{"formula": "Mg3ZnTe4", "sg": "I-42m", "xc": "r2SCAN+rVV10", "crystal density [g/cc]": 4.20, "decomposition energy (negative if stable) [meV atom⁻¹]": 13, "E_coh per atom [eV atom⁻¹]": 3.04}
{"formula": "lithium telluride (Li2Te)", "sg": "No. 215", "xc": "DFT (r2SCAN)", "crystal density [g/cc]": 3.56, "decomposition energy (negative if stable) [meV atom⁻¹]": 82, "E_coh per atom [eV atom⁻¹]": 2.92, "expt.": "Li2Te (Fm-3m): cohesive energy = 2.97 eV per atom (heats of formation); Li2Te (fluorite, Fm-3m): density = 3.39 g/cm³ (X-ray)"}